Computed values

| Compound | Space group | Case | Method | Remark | Result |
|---|---|---|---|---|---|
| NH adlayer on the Si-terminated TaSi2(10-12) surface | - | surface cell area 1.53 nm² | rev-vdW-DF2 | the surface itself rearranges | work function at an adsorbate density of 9.8 nm⁻² 3.22 eV; mean Bader charge per adsorbate at 9.8 per nm² -1.42 e; work function at an adsorbate density of 11.8 nm⁻² 3.46 eV; mean Bader charge per adsorbate at 11.8 per nm² -1.41 e; work function at an adsorbate density of 13.8 nm⁻² 3.51 eV; mean Bader charge per adsorbate at 13.8 per nm² -1.42 e |
| tetragonal MoSi2 | #139 | free-standing wire, 1.26 nm across and running along [110],, Mo14Si28 per period, 42 atoms in total | PBEsol on rescaled r2SCAN geometries | this method missed its lab check on elements' work functions | electron work function 4.36 eV |
| clean Ru(10-10) slab | - | 0.92 nm² surface cell | RPBE//r2SCAN+rVV10 | r2SCAN+rVV10's magnetism here may be an artefact | E_vac − EF 4.57 eV |
| RuAl | Pm-3m | free-standing 1.9 nm thick (110) film, 9 atomic layers, with 7.9 O atoms/nm² adsorbed in an ordered layer on the top face | PBEsol on rescaled r2SCAN geometries | this method missed its lab check on elements' work functions | WF (avg. of top and bottom faces) 5.28 eV |
| Mo(110), with half a layer of O in threefold hollows (2×1), after adsorbing 10.7 Cl per nm² | - | 1.12 nm² cell | r2SCAN+rVV10 | a rebuilt layer, which a real surface needn't reach; this method missed its lab check on level shifts | E_vac − EF 6.28 eV; work-function difference, modified minus unmodified surface 1.10 eV |
| N(CH3)2* on Si-terminated tetragonal WSi2(112) | - | surface cell area 1.24 nm² | rev-vdW-DF2 | - | work function at an adsorbate density of 3.2 nm⁻² 3.76 eV; mean Bader charge per adsorbate at 3.2 per nm² -0.75 e; work function at an adsorbate density of 4.0 nm⁻² 3.69 eV; mean Bader charge per adsorbate at 4.0 per nm² -0.75 e; work function at an adsorbate density of 4.8 nm⁻² 3.66 eV; mean Bader charge per adsorbate at 4.8 per nm² -0.75 e |
| cubic Cu | #225 | freestanding (111) thin film (t = 1.24 nm), thickness: 6 atomic layers, adsorbate: H (ordered, top side only), coverage: 9 atoms/nm² | PBEsol on rescaled r2SCAN geometries | this method missed its lab check on elements' work functions | WF (avg. of top and bottom faces) 4.92 eV |
| OH adsorbate layer on the N termination of ε-TaN(10-11) | - | surface cell area 1.12 nm² | rev-vdW-DF2 | - | work function at an adsorbate density of 0.9 nm⁻² 4.04 eV; mean Bader charge per adsorbate at 0.9 per nm² -0.65 e; work function at an adsorbate density of 3.6 nm⁻² 3.71 eV; mean Bader charge per adsorbate at 3.6 per nm² -0.65 e; work function at an adsorbate density of 5.4 nm⁻² 3.60 eV; mean Bader charge per adsorbate at 5.4 per nm² -0.63 e |
| CoSi2(110) slab with Co/Si termination and a NO adsorbate layer | - | surface cell area 1.21 nm² | rev-vdW-DF2 | the surface itself rearranges; at best metastable in rev-vdW-DF2; a forced packing, past saturation | work function at an adsorbate density of 13.2 nm⁻² 5.97 eV; mean Bader charge per adsorbate at 13.2 per nm² -0.96 e |
| atomic C adlayer on Rh(111) | - | surface cell area 1.01 nm² | rev-vdW-DF2 | - | work function at an adsorbate density of 1.0 nm⁻² 5.53 eV; mean Bader charge per adsorbate at 1.0 per nm² -0.40 e; work function at an adsorbate density of 4.0 nm⁻² 5.79 eV; mean Bader charge per adsorbate at 4.0 per nm² -0.37 e; work function at an adsorbate density of 6.0 nm⁻² 5.95 eV; mean Bader charge per adsorbate at 6.0 per nm² -0.34 e |
| initially bare Ir(100), after adsorbing 13.6 H per nm² | - | 1.18 nm² cell | r2SCAN+rVV10 | this method missed its lab check on level shifts | E_vac − EF 5.62 eV; work-function difference, modified minus unmodified surface -0.12 eV |
| cubic NiAl | #221 | free-standing wire, 0.65 nm across and running along [111],, Al7Ni7 per period, 14 atoms in total | PBEsol on rescaled r2SCAN geometries | this method missed its lab check on elements' work functions | electron work function 4.43 eV |